First-principles data

crystal; space group; case; theory; remark; result
La0.25Y0.75VO3; P21/c; random alloy; r2SCAN+U; -; "average La–O nearest-neighbor distance 2.54 angstrom; average Y–O nearest-neighbor distance 2.44 angstrom"
2H-WSe2; P63/mmc; interstitial Cl, in the growth that favours it most; r2SCAN+rVV10 with HSE06 band edges; -; "formation energy at the VBM for charge state +1 3.54 eV; formation energy at the VBM for charge state -1 3.94 eV"
ordered Hf0.5Zr0.5O2; Pc; Sc_Hf-Y_Zr complex, ordered alloy; HSE06; the host may rearrange around Sc_Hf–Y_Zr(+1); "transition level ε(0/+1) measured from the VBM 0.71 eV; transition level ε(0/+1) measured down from the CBM 4.87 eV"
CdInAsS; R3m; F_S; HSE06; -; "transition level ε(0/+1) measured from the VBM 0.91 eV; transition level ε(0/+1) measured down from the CBM 0.00 eV"
Pd5SnAs; P4/mmm; (100) surface, ending in half a plane of Pd2Sn over Pd3As; r²SCAN; -; surface energy γ 1.18 J/m2
cobalt orthogermanate(01-12) surface; R-3m; terminated by Ge over Co2O4, from the bulk band edges; r2SCAN+U; -; electron affinity (EA) 2.99 eV
Ca2As(101) surface; I4/mmm; terminated by half a layer of Ca over Ca and As; r2SCAN+rVV10; -; direction-averaged surface stress (tensile positive) 0.8 N/m
MgZr5N6; C2/m; Al at infinite dilution; r²SCAN; "it replaces Mg; with a chemical potential of -1.76 eV for the replaced atom"; heat of solution with respect to the pure elemental solute -0.61 eV